First-principles data

r2SCAN+U run on Ni15O16 in R-3m, rhombohedral finished: mean electron effective mass = 3.40 m_e
r²SCAN run on Zr2TiPd4Sb4 in I-42m finished: mean electron effective mass = 0.86 m_e
r2SCAN+rVV10 run on rhombohedral Sb2Se3 in R-3m, rhombohedral finished: mean electron effective mass = 0.15 m_e; vs experiment: Sb2Se3 (Pnma): electron mass 2.2 m_e
r²SCAN run on dolomite-type MgCd(CO3)2 in R-3, rhombohedral finished: mean electron effective mass = 0.92 m_e
r²SCAN run on SrPt2S4 in P2_1/m, monoclinic finished: mean electron effective mass = 0.77 m_e
r2SCAN+U run on Li4NiRuO6 in C2 finished: mean electron effective mass = 8.90 m_e
r2SCAN+U run on Mn7SiO12 in I41/acd finished: mean electron effective mass = 2.30 m_e
r²SCAN run on SrYAgF6 in P-31c, trigonal finished: mean electron effective mass = 0.65 m_e
r²SCAN run on Na2(H2SeO3)(SeO4)·H2O in Cmc2_1, orthorhombic finished: mean electron effective mass = 2.30 m_e
r²SCAN run on KYbP2O7 in P2_1/c, monoclinic finished: mean electron effective mass = 39.00 m_e
r²SCAN run on BaSeO3 in Pnma, orthorhombic finished: mean electron effective mass = 2.90 m_e
r²SCAN run on LaNpO2S in P3m1, trigonal finished: mean electron effective mass = 0.82 m_e
r2SCAN+rVV10 run on Cs2SeBr4Cl2 in I4/mmm, tetragonal finished: mean electron effective mass = 0.48 m_e
r²SCAN run on RbLi2(OH)3 in P2_1/m, monoclinic finished: mean electron effective mass = 0.53 m_e
r2SCAN+rVV10 run on Ba2ScAlSe5 in Cmc21 finished: mean electron effective mass = 0.59 m_e
r2SCAN+rVV10 run on Cs3Sc3NpS8 in R-3m, rhombohedral finished: mean electron effective mass = 3.60 m_e
r²SCAN run on double perovskite Ba2YBiO6 in Fm-3m, cubic finished: mean electron effective mass = 0.52 m_e
r2SCAN+rVV10 run on C9H16N3O2P in P2_1, monoclinic finished: mean electron effective mass = 5.60 m_e
r²SCAN run on Cs3NdMo3O12 in Pnma, orthorhombic finished: mean electron effective mass = 7.00 m_e
r2SCAN+rVV10 run on PtI2Cl2 in Cmmm, orthorhombic finished: mean electron effective mass = 0.45 m_e
r²SCAN run on SrZrO3 in R-3c, rhombohedral finished: mean electron effective mass = 0.84 m_e
r2SCAN+rVV10 run on olivine-type Li2ZnI4 finished: mean electron effective mass = 0.76 m_e
r²SCAN run on half-Heusler TiNiPb in F-43m finished: mean electron effective mass = 0.86 m_e
r2SCAN+rVV10 run on C15H11Br2CuN2O in P-1, triclinic finished: mean electron effective mass = 3.80 m_e